DFT results

Compound	System	Method	Remark	Result
CCHC(O)CHCCHC(a) → CCHCCHCO(a) + CHC(a) on the ruthenium (0001) surface	-	harmonic transition-state theory on optB88-vdW//rev-vdW-DF2	the same calculation in rev-vdW-DF2 missed its lab check on barriers	log10 of the rate constant of the forward reaction in s⁻¹ at 200 °C 1.5; log10 of the rate constant of the forward reaction in s⁻¹ at 300 °C 3.6; log10 of the rate constant of the forward reaction in s⁻¹ at 400 °C 5.1; log10 of the reverse rate constant in s⁻¹ at 300 °C, per site at unit coverages 3.8
SiHF* dissociation to SiH* + F* at the (111) surface of molybdenum	-	harmonic transition-state theory on rev-vdW-DF2	this method missed its lab check on barriers	log10 of the rate constant of the forward reaction in s⁻¹ at 200 °C 10.9; log10 of the rate constant of the forward reaction in s⁻¹ at 300 °C 11.3; log10 of the rate constant of the forward reaction in s⁻¹ at 400 °C 11.5; log10 of the reverse rate constant in s⁻¹ at 300 °C, per site at unit coverages 7.7
the reaction Al(CH2CHCH2)(C2H5)2* → Al(CH2CHCH2)(C2H5)* + C2H5* on Al/Ni-terminated NiAl(110)	-	harmonic transition-state theory on r2SCAN+rVV10//rev-vdW-DF2	the same calculation in rev-vdW-DF2 missed its lab check on barriers	log10 of the rate constant of the forward reaction in s⁻¹ at 200 °C 7.9; log10 of the rate constant of the forward reaction in s⁻¹ at 300 °C 8.6; log10 of the rate constant of the forward reaction in s⁻¹ at 400 °C 9.2; log10 of the reverse rate constant in s⁻¹ at 300 °C, per site at unit coverages 9.8; log10 of the fraction of gas-phase collisions with the surface that lead to reaction at 300 °C 0.0
Ru(C2H5)Cl(CO)3* + H* -> RuCl(CO)3* + C2H6* step on the Al-terminated RuAl(100) slab	-	harmonic transition-state theory on RPBE//rev-vdW-DF2	a much lower path may exist	log10 of the forward rate coefficient in s⁻¹ per surface site at 200 °C, for unit coverages of the reactants -5.1; log10 of the forward rate coefficient in s⁻¹ per surface site at 300 °C, for unit coverages of the reactants -2.0; log10 of the forward rate coefficient in s⁻¹ per surface site at 400 °C, for unit coverages of the reactants 0.1; log10 of the reverse rate constant in s⁻¹ at 300 °C, per site at unit coverages -11.3
decomposition CH3CH2CHCH2* → CH3CH2CHCH* + H* over Si-terminated PtSi(011), indexed with b < a < c	-	harmonic transition-state theory on RPBE//rev-vdW-DF2	-	log10 of the rate constant of the forward reaction in s⁻¹ at 200 °C -3.9; log10 of the rate constant of the forward reaction in s⁻¹ at 300 °C -0.9; log10 of the rate constant of the forward reaction in s⁻¹ at 400 °C 1.2; log10 of the reverse rate constant in s⁻¹ at 300 °C, per site at unit coverages -2.7; log10 of the fraction of gas-phase collisions with the surface that lead to reaction at 300 °C -11.1
elementary step MoCl2* + * → MoCl* + Cl* on tetragonal MoSi2(112) with Si termination	-	harmonic transition-state theory on r2SCAN+rVV10//rev-vdW-DF2	the same calculation in rev-vdW-DF2 missed its lab check on barriers	log10 of the rate constant of the forward reaction in s⁻¹ at 200 °C 3.9; log10 of the rate constant of the forward reaction in s⁻¹ at 300 °C 5.4; log10 of the rate constant of the forward reaction in s⁻¹ at 400 °C 6.5; log10 of the reverse rate constant in s⁻¹ at 300 °C, per site at unit coverages 3.5
*AlBrCl → *AlBr + *Cl on Al3Ta(110) (Al-terminated)	-	harmonic transition-state theory on RPBE//rev-vdW-DF2	-	log10 of the rate constant of the forward reaction in s⁻¹ at 200 °C 7.2; log10 of the rate constant of the forward reaction in s⁻¹ at 300 °C 8.1; log10 of the rate constant of the forward reaction in s⁻¹ at 400 °C 8.8
the reaction AlH(dmap)* → Al(dmap)* + H* on Al-terminated θ-CuAl2(001)	dmap: 1-dimethylamino-2-propoxide	harmonic transition-state theory on RPBE//rev-vdW-DF2	the saddle has no imaginary mode on a rigid slab; the surface itself rearranges	log10 of the rate constant of the forward reaction in s⁻¹ at 200 °C 6.3; log10 of the rate constant of the forward reaction in s⁻¹ at 300 °C 7.4; log10 of the rate constant of the forward reaction in s⁻¹ at 400 °C 8.2; log10 of the reverse rate constant in s⁻¹ at 300 °C, per site at unit coverages 9.3
reaction chain-C6* → CCCCC* + C* on Al/Ir-terminated IrAl(110)	chain-C6: a chain of bare carbon atoms	harmonic transition-state theory on optB88-vdW//rev-vdW-DF2	the same calculation in rev-vdW-DF2 missed its lab check on barriers	log10 of the rate constant of the forward reaction in s⁻¹ at 200 °C -7.8; log10 of the rate constant of the forward reaction in s⁻¹ at 300 °C -4.2; log10 of the rate constant of the forward reaction in s⁻¹ at 400 °C -1.7; log10 of the reverse rate constant in s⁻¹ at 300 °C, per site at unit coverages 2.2
surface step HCOOH* + Cl* → HCOO* + HCl* on the (111) face of nickel	-	harmonic transition-state theory on r2SCAN+rVV10//rev-vdW-DF2	the same calculation in rev-vdW-DF2 missed its lab check on barriers; only an estimate, as no saddle converged	log10 of the forward rate coefficient in s⁻¹ per surface site at 200 °C, for unit coverages of the reactants 3.0; log10 of the forward rate coefficient in s⁻¹ per surface site at 300 °C, for unit coverages of the reactants 4.7; log10 of the forward rate coefficient in s⁻¹ per surface site at 400 °C, for unit coverages of the reactants 5.9; log10 of the reverse rate constant in s⁻¹ at 300 °C, per site at unit coverages 10.9
the reaction RhO(MeCp)* → Rh(MeCp)* + O* on Rh(211)	-	harmonic transition-state theory on RPBE//rev-vdW-DF2	-	log10 of the rate constant of the forward reaction in s⁻¹ at 200 °C 11.7; log10 of the rate constant of the forward reaction in s⁻¹ at 300 °C 11.9; log10 of the rate constant of the forward reaction in s⁻¹ at 400 °C 12.0; log10 of the reverse rate constant in s⁻¹ at 300 °C, per site at unit coverages 6.5
ring-opening step cyclo[CCCH(O)CHCH]* -> CCHCHCH(C)O* on the Ir(211) surface	-	harmonic transition-state theory on optB88-vdW//rev-vdW-DF2	the same calculation in rev-vdW-DF2 missed its lab check on barriers	log10 of the rate constant of the forward reaction in s⁻¹ at 200 °C 4.1; log10 of the rate constant of the forward reaction in s⁻¹ at 300 °C 5.7; log10 of the rate constant of the forward reaction in s⁻¹ at 400 °C 6.8; log10(k_rev/s⁻¹) at 300 °C 0.5
decomposition of surface-bound Al(CH3)3I to surface-bound Al(CH3)2I and CH3 on aluminum-terminated Al3Ti(110)	-	harmonic transition-state theory on rev-vdW-DF2	this method missed its lab check on barriers; only an estimate, as no saddle converged	log10 of the rate constant of the forward reaction in s⁻¹ at 200 °C 9.1; log10 of the rate constant of the forward reaction in s⁻¹ at 300 °C 9.9; log10 of the rate constant of the forward reaction in s⁻¹ at 400 °C 10.4
surface reaction SiCl2N(CH3)2(ad) → N(CH3)2(ad) + SiCl2(ad) on Si-terminated TiSi2(021) (C49 phase, axis order a < c < b)	-	harmonic transition-state theory on optB88-vdW//rev-vdW-DF2	the same calculation in rev-vdW-DF2 missed its lab check on barriers; the barrier may be too low, as DFT didn't follow the whole path	log10 of the rate constant of the forward reaction in s⁻¹ at 200 °C 9.8; log10 of the rate constant of the forward reaction in s⁻¹ at 300 °C 10.4; log10 of the rate constant of the forward reaction in s⁻¹ at 400 °C 10.9; log10 of the reverse rate constant in s⁻¹ at 300 °C, per site at unit coverages 7.3
bond-breaking step that turns adsorbed AlClI into adsorbed AlCl plus iodine adatom on Al/Co-terminated CoAl(110)	-	harmonic transition-state theory on r2SCAN+rVV10//rev-vdW-DF2	the same calculation in rev-vdW-DF2 missed its lab check on barriers; a bond is so stretched that an adsorbate may be little more than its pieces; the slab's lower magnetic state isn't used	log10 of the rate constant of the forward reaction in s⁻¹ at 200 °C 10.5; log10 of the rate constant of the forward reaction in s⁻¹ at 300 °C 10.9; log10 of the rate constant of the forward reaction in s⁻¹ at 400 °C 11.1
dissociation of adsorbed TiNBr2 into adsorbed TiBr2 and adsorbed N on the N/Ti-terminated (100) surface of TiN	-	harmonic transition-state theory on RPBE//rev-vdW-DF2	-	log10 of the rate constant of the forward reaction in s⁻¹ at 200 °C -18.9; log10 of the rate constant of the forward reaction in s⁻¹ at 300 °C -13.4; log10 of the rate constant of the forward reaction in s⁻¹ at 400 °C -9.5; log10 of the reverse rate constant in s⁻¹ at 300 °C, per site at unit coverages 11.4
formation of Al(CH3)2* and CH3CH(CH3)O* from Al(CH3CH(CH3)O)(CH3)2* on the Al-terminated γ-TiAl(110) slab	-	harmonic transition-state theory on rev-vdW-DF2	this method missed its lab check on barriers	log10 of the rate constant of the forward reaction in s⁻¹ at 200 °C 5.1; log10 of the rate constant of the forward reaction in s⁻¹ at 300 °C 6.6; log10 of the rate constant of the forward reaction in s⁻¹ at 400 °C 7.7; log10 of the reverse rate constant in s⁻¹ at 300 °C, per site at unit coverages 9.2; log10 of the fraction of gas-phase collisions with the surface that lead to reaction at 300 °C 0.0
the reaction CH3NCH* → CH3N* + CH* on Si-terminated CoSi2(111) precovered with 13.5 Si per nm²	1.12 nm² cell	harmonic transition-state theory on RPBE//rev-vdW-DF2	the surface itself rearranges	log10 of the rate constant of the forward reaction in s⁻¹ at 200 °C -0.2; log10 of the rate constant of the forward reaction in s⁻¹ at 300 °C 2.1; log10 of the rate constant of the forward reaction in s⁻¹ at 400 °C 3.7; log10 of the reverse rate constant in s⁻¹ at 300 °C, per site at unit coverages -4.5
cyclo[CH(SiCl)CHCHCHCH](ads) → Cp(ads) + SiCl(ads) on the mixed Ru/Si-terminated (110) surface of CsCl-structured RuSi	-	harmonic transition-state theory on RPBE//rev-vdW-DF2	-	log10 of the rate constant of the forward reaction in s⁻¹ at 200 °C 5.2; log10 of the rate constant of the forward reaction in s⁻¹ at 300 °C 6.6; log10 of the rate constant of the forward reaction in s⁻¹ at 400 °C 7.5; log10 of the reverse rate constant in s⁻¹ at 300 °C, per site at unit coverages 9.4
the reaction Mo((CH3)3CN)2(N(CH3)2)2* → Mo((CH3)3CN)2(N(CH3)2)* + N(CH3)2* on Si-terminated Mo3Si(110)	-	harmonic transition-state theory on RPBE//rev-vdW-DF2	the barrier may be far too high, as the path may not begin at the reactant's lowest pose; the reactant is unbound in this method, so this means little	log10 of the rate constant of the forward reaction in s⁻¹ at 200 °C 6.9; log10 of the rate constant of the forward reaction in s⁻¹ at 300 °C 8.0; log10 of the rate constant of the forward reaction in s⁻¹ at 400 °C 8.8
reaction SiBr3I* → SiBr2I* + Br* on Si-terminated ZrSi2(021) (axes c < a < b)	-	harmonic transition-state theory on RPBE//rev-vdW-DF2	the path may rise further; only an estimate, as no saddle converged; the reactant is unbound in this method, so this means little	log10 of the rate constant of the forward reaction in s⁻¹ at 200 °C 11.1; log10 of the rate constant of the forward reaction in s⁻¹ at 300 °C 11.3; log10 of the rate constant of the forward reaction in s⁻¹ at 400 °C 11.4
WO* dissociation to W* and O* on the Si-terminated (112) surface of tetragonal WSi2	-	harmonic transition-state theory on RPBE//rev-vdW-DF2	the saddle has no imaginary mode on a rigid slab; a much lower path may exist	log10 of the rate constant of the forward reaction in s⁻¹ at 200 °C -9.5; log10 of the rate constant of the forward reaction in s⁻¹ at 300 °C -5.7; log10 of the rate constant of the forward reaction in s⁻¹ at 400 °C -3.0
Ta(NH)Br* dissociation to Ta(NH)* + Br* over ε-TaN(10-11) with N termination	-	harmonic transition-state theory on r2SCAN+rVV10//rev-vdW-DF2	the same calculation in rev-vdW-DF2 missed its lab check on barriers	log10 of the rate constant of the forward reaction in s⁻¹ at 200 °C 7.1; log10 of the rate constant of the forward reaction in s⁻¹ at 300 °C 8.0; log10 of the rate constant of the forward reaction in s⁻¹ at 400 °C 8.7; log10 of the reverse rate constant in s⁻¹ at 300 °C, per site at unit coverages 10.0
the reaction CH3CHCHC* → CH2CHCHC* + H* on Al/Rh-terminated RhAl(110)	-	harmonic transition-state theory on r2SCAN+rVV10//rev-vdW-DF2	the same calculation in rev-vdW-DF2 missed its lab check on barriers; the barrier may be far too high, as the path may not begin at the reactant's lowest pose	log10 of the rate constant of the forward reaction in s⁻¹ at 200 °C 5.0; log10 of the rate constant of the forward reaction in s⁻¹ at 300 °C 6.4; log10 of the rate constant of the forward reaction in s⁻¹ at 400 °C 7.4; log10 of the reverse rate constant in s⁻¹ at 300 °C, per site at unit coverages 5.1